Simulation summary

With r2SCAN+SOC, we obtain for conduction electrons in CdS₃Zn₂ (Cc, #9) a highest power factor over relaxation time (300 K) of 1.7 ×10¹⁰ W/(m K² s), a highest power factor over relaxation time (600 K) of 4.7 ×10¹⁰ W/(m K² s) and a highest power factor over relaxation time (900 K) of 8.4 ×10¹⁰ W/(m K² s).
With HSE06+SOC, we obtain for positive charge carriers (holes) in HfO₈W₂ (P-3m1, #164) a highest power factor over relaxation time (300 K) of 24 ×10¹⁰ W/(m K² s), a highest power factor over relaxation time (600 K) of 30 ×10¹⁰ W/(m K² s) and a highest power factor over relaxation time (900 K) of 32 ×10¹⁰ W/(m K² s).